Simulation summary

Crystal & Space group & Functional & Result \\
\hline
monoclinic YRuO$_{4}$ & P2$_{1}$/c & r2SCAN & hole effective mass at 3 degrees from the crystallographic c direction 4.1 mₑ; hole effective mass along b 4.4 mₑ; m$_{h}$ at 3° to the (100) plane normal 12 mₑ \\
CoCr2GeO6 & R3 & r2SCAN+U & hole effective mass m$_{h}$* in the (001) plane 11 mₑ; m$_{h}$* (∥ c) 10 mₑ \\
CdSO4·H2O & P21/c & r2SCAN & hole effective mass along b 1.9 mₑ; hole effective mass at 11 degrees from the crystallographic c direction 3.0 mₑ; m$_{h}$ at 11° to the (100) plane normal 5.2 mₑ \\
tetragonal Ca$_{2}$(HF)$_{2}$(AsF$_{6}$)(HF$_{2}$)$_{2}$F & P4$_{3}$22 & r2SCAN & m$_{h}$* (∥ c) 10 mₑ \\
monoclinic C$_{2}$H$_{6}$Te$_{2}$ & C2/c & r2SCAN+rVV10 & m$_{h}$ at 6° to the (100) plane normal 0.47 mₑ; hole effective mass at 6 degrees from the crystallographic c direction 1.1 mₑ; hole effective mass along b 4.0 mₑ \\
monoclinic Ba$_{2}$Mg$_{2}$As$_{2}$O & C2/m & r2SCAN & hole effective mass along b 0.47 mₑ; hole effective mass at 3° from the c* axis 1.4 mₑ; valence-band hole effective mass at an angle of 3° to a 1.9 mₑ \\
ScAlTeO6 & P-31c & r2SCAN & hole effective mass m$_{h}$* in the (001) plane 5.9 mₑ; m$_{h}$* (∥ c) 1.9 mₑ \\
Rb3La2NpS6 & C2/m & r2SCAN+rVV10 & a-axis hole effective mass 18 mₑ; hole effective mass along b 23 mₑ \\